Simulation summary

Task: estimate the PBEsol on HSE06 geometries result for a Ge vacancy (charge -1; spin moment 1 μB; 3.5 Å into the Si0.5Ge0.5 from the interface; nearest its centre are Si at 1.9 Å, Si at 2.0 Å and Ge at 2.0 Å) in a stack of pseudomorphic Si0.5Ge0.5 on Si(001) (remark: atoms' shifts narrowly missed their lab check; one small model of the interface).
Answer: initial-state Ge 2p binding energy shift due to the defect, for a single atom 3.7 Å from the defect centre -0.24 eV, initial-state ΔBE(Ge 2p) due to the defect (avg. of 3 atoms, 3.8 Å from defect center) -0.24 eV, initial-state Si 2p binding energy shift due to the defect, for a single atom 3.8 Å from the defect centre -0.25 eV, initial-state Si 2p binding energy shift due to the defect, for a single atom 3.9 Å from the defect centre -0.33 eV, initial-state ΔBE(Ge 2p) due to the defect (avg. of 2 atoms, 3.9 Å from defect center) -0.31 eV and initial-state Si 2p binding energy shift due to the defect, for a single atom 4.0 Å from the defect centre -0.35 eV

Q: What does PBEsol on HSE06 geometries give for a Ge dangling bond (backed by three Ge) (charge -1; 0.5 Å into the Ge from the interface; nearest its centre are Ge at 0.0 Å, Ge at 2.5 Å and Ge at 2.5 Å) in a stack of GeO2 on Ge(110) (remark: atoms' shifts narrowly missed their lab check; one small model of the interface)?
A: The initial-state Ge 2p binding energy shift due to the defect, for a single atom 0.0 Å from the defect centre is -0.78 eV, the initial-state ΔBE(Ge 2p) due to the defect (avg. of 3 atoms, 2.5 Å from defect center) is -0.44 eV, the initial-state O 1s binding energy shift due to the defect, for a single atom 3.2 Å from the defect centre is -0.25 eV, the initial-state ΔBE(O 1s) due to the defect (avg. of 2 atoms, 3.4 Å from defect center) is -0.35 eV, the initial-state O 1s binding energy shift due to the defect, for a single atom 3.6 Å from the defect centre is -0.24 eV and the initial-state Ge 2p binding energy shift due to the defect, for a single atom 3.7 Å from the defect centre is -0.25 eV.